Simulation summary

At the PET-OMat-S (machine-learned potential) level, ordered Mg0.125Zn0.875Se0.125Te0.875 (space group Pmm2) shows a transverse acoustic velocity vT in polycrystalline form of 1.926 km s⁻¹ and a θD from the mean sound velocity of 207.9 K. According to HSE06 hybrid DFT, a (11-20)-oriented surface of calcium sulfide Ca4S3 (space group R-3m) (9.9 Å slab) (remark: doubtful: it includes the strain energy of another functional's geometry) has a surface energy σ of 0.85 J/m^2. At the HSE06 hybrid DFT level, ordered In0.25Ga0.75P0.25Sb0.75 (space group Amm2) shows a unit cell dimension a of 4.299 Å, a lattice constant b of 8.565 Å, a lattice constant c of 12.17 Å, a density of 5.337 g cm⁻³, a ⟨dNN⟩ of 2.538 Å and an average bond length from P to its 4 closest atoms of 2.509 Å. According to HSE03, the point defect Nb_Co in B2 cobalt monosilicide (x_Nb = 6.25%) has a density of states within about 0.4 eV of the Fermi energy of 0.168 states/eV per atom and a spin polarization P close to the Fermi level of 27.61 %. At the TM level, the neutral point defect V_S (site 1 of 3) in a sheet of PtHf2S3Se3 (calculated in a cell of 27 atoms) shows a calculated largest Eg near the Fermi energy of 0.443 eV and a calculated gap between the highest occupied and lowest unoccupied levels of 0.443 eV. According to r2SCAN meta-GGA, Ir2Co4Ni intermetallic (space group Imm2) has a density of states within about 0.4 eV of the Fermi energy of 1.053 states/eV per atom, a spin polarization P close to the Fermi level of -47.67 % and a maximum local spin moment of 2.047 Bohr magnetons. According to HSE06 hybrid DFT, the neutral point defect Nb_Mo (site 1 of 3) in NbMo11Al4 intermetallic (space group I-42m) (32-atom cell, chemical potentials of the pure elements) (remark: doubtful: it includes the strain energy of another functional's geometry) has an energy of formation of -0.27 eV. According to r2SCAN meta-GGA, a fluorite protactinium dioxide(110) slab (3.8 Å slab) has a surface energy σ of 1.26 J/m^2. According to GGA-PBEsol, a (110)-oriented surface of WRh3Al2 intermetallic (space group P4/mmm) (12.1 Å slab) has a density of states within about 0.2 eV of the Fermi energy of 0.439 states/eV per atom. At the HSE06 hybrid DFT level, the (11-20) surface of HgZn2S2Se (space group P3m1) (9.9 Å film) shows a ⟨dNN⟩ of 2.363 Å, a distance between the top and bottom atomic planes of the slab of 8.692 Å and a minimum interatomic distance of 2.281 Å. At the GGA-PBEsol level, a (10-10)-oriented surface of UIrSn intermetallic (space group P-62m) (18.9 Å slab) shows a surface energy σ of 1.58 J/m^2. At the r2SCAN meta-GGA level, the neutral point defect H_i in NbCo4Ag intermetallic (space group F-43m) (calculated in a cell of 24 atoms) shows a density of states within about 0.4 eV of the Fermi energy of 0.871 states/eV per atom, a spin polarization P close to the Fermi level of -44.95 %, a net magnetic moment of the simulation cell (spin only) of 22.66 Bohr magnetons and a maximum local spin moment of 1.810 Bohr magnetons. At the HSE06 hybrid DFT level, CdHg3Se4 (space group I-42m) shows a calculated band-gap energy of 0.22 eV. At the N12 level, L12 Rh3Ti shows a density of states within about 0.4 eV of the Fermi energy of 0.927 states/eV per atom. According to GGA-PBEsol, Pt5Au intermetallic (space group P4/mmm) has a formation energy of 0.03 eV/atom. According to HSE06+D3, a 2D sheet of tin tungsten molybdenum sulfide Sn2WMo2S10 (space group Cm) (2L) has an energy of cleavage of 0.31 J/m^2.